{"formula": "aqueous cleavage of the Si-Si bond of SiH-Si at a corner of a ten-atom cage cut from silicon and capped with H, as on a (111) face (a cluster model of silicon) by F⁻", "case": "associative pathway, 3 additional explicit waters, etchant concentration 1 mol/L", "xc": "r2SCAN-D4/SMD//B3LYP-D4", "remark": "this method missed its lab check; the change with temperature is unreliable", "base-10 logarithm of the per-bond Eyring rate in s⁻¹ at 80 °C and an etchant concentration of 1 mol L⁻¹": -4.9}
{"formula": "hydrolysis of the Hf–N bond by liquid water in the Hf(OH)3-NHHf(OH)3 cluster model of an oxidized hafnium nitride surface", "case": "hydrolytic cleavage in neat water with 3 additional explicit waters", "xc": "PBE0-D3(BJ)/SMD//B3LYP-D4", "remark": "this method missed its lab check; the change with temperature is unreliable; the metal has fewer neighbors than in many solids, so may react far more easily than its film; the metal may hold too few waters; ωB97M-V's barriers on metals are below measured ones; forms with a further bridge, which can be much lower, were left out", "log10 of the Eyring rate constant per bond (s⁻¹) in pure water at 80 °C": 6.2, "log10 of the Eyring rate constant per bond (s⁻¹) in pure water at 160 °C": 7.6}